Simulation summary

bare Ta(110) slab, Si atom (in C3H9Si; bonded to 3 C, and to 3 Ta of the surface) of the adsorbed product of the step SiHMe3 → SiMe3* + H*, θ = 0.81 nm⁻²; r²SCAN+rVV10 (remark: the product may have lower forms); smallest bond length d(Si–C): 1.89 Å; largest bonded Si–C distance: 1.93 Å; length of the shortest bond from silicon to surface tantalum: 2.75 Å; longest adsorbate–surface Si–Ta bond: 2.78 Å; vertical offset Δz from the highest non-H atom of the pre-adsorption surface: 2.3 Å